First-principles data

Ta4N3 (I4/mmm), Ag migration by the interstitial mechanism, vacancy-ordered rock-salt structure by r2SCAN -> silver Bader net charge in the minimum-energy state -1.03 e, magnetic moment of the silver atom in the minimum-energy configuration 0 μ_B, relaxation volume in the lowest-energy state 17.2 Å³, closest Ag-Ta contact in the lowest-energy structure 2.42 Å, closest Ag-N contact in the lowest-energy structure 3.06 Å
Ag_i in amorphous Al2O3, charge +1, mean over cells' lowest sites by r2SCAN (remark: a learned potential made the glass) -> Bader charge on the Ag atom 0.62 e, net magnetic moment (spin) 0.0 μ_B
one additional Ag atom in an H-free amorphous SiOC network with 9% C, charge 0, mean over cells by r2SCAN (remark: the glass is a bond-switching model) -> Bader charge of Ag at the highest-energy point of the migration path 0.31 e, total spin magnetic moment at the top of the migration barrier 1 μ_B, shortest interatomic distance to Ag at the migration transition state 2.55 Å, elastic strain energy of the glass network at the migration transition state 1.90 eV